DD-PBE0 on HSE06 geometries run on Si, defect pair of Au at a substitutional site and the Fe interstitial, charge state +1, S = 1, approximately Cs symmetry (remark: may be spin-contaminated) finished: spin population summed over all Au atoms = -0.12 electrons, spin population summed over all Fe atoms = 2.44 electrons, spin population summed over all Si atoms = -0.32 electrons